Calculated properties

amorphous HfO2 film surface with an areal OH density of 6.7/nm², reaction O-[C6H11]* + MoO2Cl2 → O-MoOCl2(O[C6H11])* at a full inhibitor layer of 3-hexyne (bound by hexyne + H* → C6H11*; 2.5 per nm²), less one molecule per cell,, 1.19 nm² supercell, gas pressure 10 Pa; transition-state theory on rev-vdW-DF2//r²SCAN+rVV10 (remark: not checked against measurements; from a constrained structure, not a true saddle; one patch of a glass that a learned potential made; with estimated vibrations); log10 of the rate constant of the reaction from the adsorbed state in s⁻¹ (400 °C) 2.0
Ru (0001), bare, reaction Hf(NMe2)4 → C8H23HfN4* + H* (by C-H scission; Hf(NMe2)4 = tetrakis(dimethylamido)hafnium) at a full inhibitor layer of 1,3-diisopropylimidazol-2-ylidene (bound by IiPr → C9H15N2* + ½ H2; 1.9 per nm²), less one molecule per cell,, lateral cell area: 1.57 nm²; r²SCAN+rVV10 (remark: not checked against measurements; the top may be a constrained point on the way into the layer); transition-state energy (relative to the separated reactants) -0.92 eV; shift of the transition-state energy by the inhibitor (inhibited less uninhibited surface, each at its best site) 2.65 eV
W (110), bare, MoF6 adsorbed on a full inhibitor layer of (dimethylamino)trimethylsilane (bound by SiMe3(NMe2) → SiC5H14N* + ½ H2; 2.0 per nm²), less one molecule per cell,, lateral cell area: 1.48 nm²; optB88-vdW//r²SCAN+rVV10 (remark: not checked against measurements); molecular adsorption energy (negative if bound) -3.54 eV
amorphous SiO2 film surface with an areal OH density of 4.1/nm², reaction O-[C3H9Si]* + Co(iPr-amd)2 → O-Co(iPr-amd)* + [C3H9Si]iPr-amd (Co(iPr-amd)2 = bis(N,N'-diisopropylacetamidinato)cobalt) at a full inhibitor layer of (dimethylamino)trimethylsilane (bound by SiMe3(NMe2) + H* → SiC3H9* + C2H7N; 2.8 per nm²), less one molecule per cell,, lateral cell area: 1.45 nm²; rev-vdW-DF2//r²SCAN+rVV10 (remark: not checked against measurements; a higher saddle may lie on the way; an unconfirmed saddle; one patch of a glass that a learned potential made; the slab has a lower form); transition-state energy (relative to the separated reactants) 2.83 eV; activation barrier (from the adsorbed state) 3.58 eV
a-Al2O3 at 7.2 OH nm⁻² with surface-bound O-Mo(PhEt)(PhEt·H)* from the bis(ethylbenzene)molybdenum + O-H* step that moves H onto a PhEt ring, reaction Mo(PhEt)(PhEt·H)* + H2 → MoH(PhEt)* + PhEt·H2, 2.22 nm² supercell, gas pressure 10 Pa; transition-state theory on rev-vdW-DF2//r²SCAN+rVV10 (remark: not checked against measurements; a lower path may exist; a spin crossing wasn't calculated; a structure isn't fully relaxed; an unconfirmed saddle; its electronic state is in doubt; one patch of a glass that a learned potential made; the saddle may be that of another motion; the slab has a lower form; with estimated vibrations); Arrhenius activation energy of the reaction from the adsorbed state (250 °C) 1.44 eV; log10 of the rate constant of the reaction from the adsorbed state in s⁻¹ (250 °C) -2.0; log10 of the reverse rate constant in s⁻¹ (250 °C) 8.6; log10 of the reaction probability per collision (250 °C) -14.9
bare (100) face of TiN, reaction Ru(chd)(CO)3 → Ru(chd)(CO)2* + CO* (Ru(chd)(CO)3 = tricarbonyl(1,3-cyclohexadiene)ruthenium) at a full inhibitor layer of ethanol (bound by EtOH → C2H5O* + ½ H2; 6.7 per nm²), less one molecule per cell,, 1.78 nm² supercell, gas pressure 10 Pa; transition-state theory on optB88-vdW//r²SCAN+rVV10 (remark: not checked against measurements; an unconfirmed saddle; with estimated vibrations); Arrhenius activation energy of the reaction from the adsorbed state (250 °C) 1.72 eV; log10 of the rate constant of the reaction from the adsorbed state in s⁻¹ (250 °C) -5.2; log10 of the reverse rate constant in s⁻¹ (250 °C) 9.1; log10 of the forward rate per site in s⁻¹, ignoring the reverse reaction (250 °C) -12.0
bare Cu(111), reaction [C6H6N]* + Ru(dmpd)2 → dmpd* + [C6H6N]Ru(dmpd) (Ru(dmpd)2 = bis(2,4-dimethylpentadienyl)ruthenium) at a full inhibitor layer of aniline (bound by aniline → C6H6N* + ½ H2; 5.4 per nm²), 1.48 nm² cell, gas at 10 Pa; transition-state theory on optB88-vdW//r²SCAN+rVV10 (remark: not checked against measurements; a surface atom is drawn up, over an unknown barrier; an inhibitor lifts off the surface, over an unknown barrier; from a constrained structure, not a true saddle; with estimated vibrations); log10 of the rate constant of the reaction from the adsorbed state in s⁻¹ (250 °C) -13.4